Calculated properties

compound; symmetry; case; theory; remark; result
bare W(110) versus β-Si3N4(0001) with 6.0 OH and 6.0 NH per nm²; -; "initial uptake of tetrakis(dimethylamido)hafnium after the inhibitor bis(dimethylamino)dimethylsilane (100 Pa; a layer with a one-molecule gap in each cell wherever it stays), precursor at 10 Pa"; transition-state theory on rev-vdW-DF2//r²SCAN+rVV10 (no better than guessing on published processes); "this method missed its lab check on sticking probabilities; first steps on ideal surfaces, not a film's selectivity; the slab has a lower form; this approach missed its lab check on selectivity; uptake on W(110) may be too high; uptake on hydroxylated Si3N4 may be too high"; "log10 of the uptake rate on W(110) over that on hydroxylated Si3N4 (150 °C) 0.0; log10 of the uptake rate on W(110) over that on hydroxylated Si3N4 (250 °C) 0.0; log10 of the uptake rate on W(110) over that on hydroxylated Si3N4 (350 °C) 0.3"
W; Im-3m; in biaxial tension in (100), equal strains in the plane, free along its normal; r²SCAN; -; "strain energy (at 9.5% biaxial strain) 428.8 meV/atom; strain energy (at 10% biaxial strain) 462.9 meV/atom"
the transition state of the gas-phase ligand exchange SiHCl3 + Al(C2H5)3 → SiHCl2CH2CH3 + Al(C2H5)2Cl; -; singlet path; ωB97X-D3(BJ); -; "Si-Cl distance (breaking bond) 2.26 Å; Si-Cl Mayer bond order (breaking bond) 0.72; Al-C distance (breaking bond) 2.20 Å; Al-C Mayer bond order (breaking bond) 0.41; Si-C distance (forming bond) 2.09 Å; Si-C Mayer bond order (forming bond) 0.72"
OH-covered Mo(110); -; supercell area of 1.12 nm²; rev-vdW-DF2; -; "work function (0.9 per nm²) 4.45 eV; mean Bader charge per adsorbate (0.9 per nm²) -0.64 e; work function (2.7 per nm²) 3.71 eV; mean Bader charge per adsorbate (2.7 per nm²) -0.65 e; work function (5.3 per nm²) 2.81 eV; mean Bader charge per adsorbate (5.3 per nm²) -0.67 e"
the gas-phase reaction Ir(hfac)(C2H4)2 + H2 → IrH(C2H4)2 + Hhfac; -; hfac: hexafluoroacetylacetonato; PBE0-D3(BJ); not checked against measurements; "reaction enthalpy at 298 K 138.4 kJ/mol; reaction entropy at 298 K and 1 bar 97 J/(mol K)"
regular O atom near the interface of amorphous Al2O3 on β-Ga2O3(-201); -; 3.4 Å into the amorphous Al2O3 from interface 2, total charge +1, reaction: O-H → H on another O, sought towards the channel's middle; r²SCAN; "one path at one site in one model; not checked against measurements"; forward barrier 0.54 eV
nitrogen vacancy near the interface of silicon (001) with Si3N4; -; layer: amorphous Si3N4, distance from interface 2: 1.6 Å, bonded atoms: 3 Si; HISS; "one site in one model; the same calculation in HSE06 missed its lab check"; effective correlation energy U (charge 0) -0.17 eV
gas-phase reaction AlMe(OMe)2 → Al(OMe)2 + Me; -; -; ωB97M-V//PBE0-D3(BJ); not checked against measurements; "bond dissociation enthalpy at 298 K 366.1 kJ/mol; Gibbs energy of reaction at 298 K and 1 bar 322 kJ/mol; Gibbs energy of reaction at 500 K and 1 bar 290 kJ/mol; Gibbs energy of reaction at 700 K and 1 bar 259 kJ/mol"
LuPdIn; P-62m; -; RPBE; not checked against measurements; "electron-phonon coupling constant λ 0.532; transport electron-phonon coupling constant λ_tr (along a) 0.522; transport electron-phonon coupling constant λ_tr (along c) 0.596; logarithmic average phonon energy ω_log 8.53 meV"
the sublimation Cu2(C7H12N3)2(s) → Cu2(C7H12N3)2(g) (C7H12N3 has SMILES C1CN=C2[N-]CCCN2C1); -; molecular crystal, space group P21/c, 2 formula units per primitive cell; PBE0-D4//rev-vdW-DF2; the same calculation in rev-vdW-DF2 missed its lab check on differences between like compounds; "static sublimation energy (no vibrations) 161.7 kJ/mol; sublimation enthalpy at 298 K 159.4 kJ/mol; D4 dispersion part of the static sublimation energy 166.9 kJ/mol"
amorphous InGaZnO4 of low density (4.75 g/cm³); -; "Ga atom (bonded to 4 O; 3.52 Å from the defect) at an O vacancy (charge +2; the missing O was bonded to 1 In and 2 Ga; nearest metals Ga at 1.9 Å, Ga at 2.0 Å, In at 2.4 Å, Ga at 3.3 Å and Ga at 3.5 Å)"; r²SCAN; "not checked against measurements; a learned potential made the glass; without the cell's charged background, about 0.2 eV higher per unit of positive charge; with the core hole its sign may differ"; "initial-state Ga 1s binding-energy shift (relative to its element's mean in the defect-free film) 0.75 eV; initial-state Ga 1s binding-energy shift (relative to the same atom without the defect) 0.74 eV"
clean m-HfO2(-111); -; "F atom (in F5W; bonded to W; F-W 1.84 Å) of reacted WF6 (split into F5W (on Hf and O) and F (on Hf)), adsorbed at an areal density of 0.76/nm²"; HSE06 ΔSCF on r²SCAN+rVV10 geometries; "its lab check passed, but had no case like this; other products may be lower"; core-level F 1s binding energy (from the vacuum level of the adsorbate-free surface, calibrated to one measured line) 690.06 eV
Si (silicon); -; nearest-neighbor Au_Si–In_Si pair, overall spin moment 1 μB when the defect charge is +1, 2 μB when it is 0; r²SCAN; "the spin is unsure; depends on the cell's size; such values missed their lab check"; "emission width at 0 K (electron capture at charge +1) 0.06 eV; emission width at 0 K (hole capture at charge 0) 0.03 eV"
B-doped wurtzite AlN with B on 20.8% of cation sites; -; unstressed, disorder represented by a single Al38B10N48 quasirandom cell; r²SCAN+rVV10; -; "mean Bader charge of Al 2.50 e; mean Bader charge of B 2.20 e; mean Bader charge of N -2.44 e"
clean Ir(111) surface; -; "W atom (in Cl5W; bonded to 5 Cl, and to 3 Ir of the surface) of reacted WCl6 (split into Cl5W (on Ir) and Cl (on Ir)), adsorbed at an areal density of 0.98/nm²"; r²SCAN ΔSCF on r²SCAN+rVV10 geometries; "not checked against measurements; other products may be lower; less sure for a transition metal in a compound"; "core-level W 4f7/2 binding-energy shift (relative to W bonded to 6 Cl in gaseous WCl6, after adding the adsorbate-free surface's work function) -5.16 eV; initial-state part of the W 4f7/2 shift (relative to W bonded to 6 Cl in gaseous WCl6, after adding the adsorbate-free surface's work function) -1.98 eV; final-state (screening) part of the W 4f7/2 shift (relative to W bonded to 6 Cl in gaseous WCl6, after adding the adsorbate-free surface's work function) -3.18 eV"
amorphous Si3N4 (NH2: 4.3 nm⁻², NH: 4.3 nm⁻²); -; "surface N atom (bonded to 2 H and Si, and to Si of the adsorbate; donating an H bond to N; 0.1 Å above the adsorbate-free surface's top heavy atom) beside intact adsorbed Si2Cl6, adsorbed at an areal density of 0.86/nm²"; r²SCAN ΔSCF on r²SCAN+rVV10 geometries; "its lab check passed, but had no case like this; one small patch, and a learned potential made the glass; the surface is metastable, as it has a lower form"; "core-level N 1s binding energy (from the vacuum level of the adsorbate-free surface, calibrated to one measured line) 404.13 eV; core-level N 1s binding-energy shift (relative to the substrate's own line) 3.11 eV; initial-state part of the N 1s shift (relative to the substrate's own line) 2.63 eV; final-state (screening) part of the N 1s shift (relative to the substrate's own line) 0.48 eV"